- δ-WC, +0.8% uniaxial strain along [0001]: rev-vdW-DF2 frequency of the lowest Γ-point optical mode (negative values denote imaginary frequencies) 571.9 1/cm
- β-HfMo2O8 in C2/c, -3% uniaxial strain along [100]: hybrid DFT (HSE06) frequency of the lowest Γ-point optical mode (negative values denote imaginary frequencies) 74.66 1/cm